Calculated properties

rVV10 run on monoclinic Hf₂ZrTiS₄Se₄ in C2/m, #12 finished: average volume per atom = 23.6 Å³/atom
PET-OMAD-S (machine-learned potential) run on orthorhombic In₅P₄As in Imm2, #44 finished: average volume per atom = 25.9 Å³/atom
DFT-PBEsol run on rhombohedral La₂SbTe in R-3m, #166 finished: average volume per atom = 33.2 Å³/atom
DFT-PBEsol run on cubic NbOsSb in F-43m, #216 finished: average volume per atom = 19.5 Å³/atom
r²SCAN+D4 run on MgCd4O5 in I-4, -1.5% uniaxial strain along [001] finished: average volume per atom = 15.1 Å³/atom
PET-OMat-S (machine-learned potential) run on cubic Ti₆Nb₂CN in Fm-3m, #225 finished: average volume per atom = 14.9 Å³/atom
rev-vdW-DF2 run on trigonal HfSSe in P3m1, #156, -2.4% biaxial strain in the (0001) plane finished: average volume per atom = 22.3 Å³/atom
vdW-DF2 run on trigonal Co₂AlGe₂ in P-3m1, #164, -1% biaxial strain in the (0001) plane finished: average volume per atom = 14.8 Å³/atom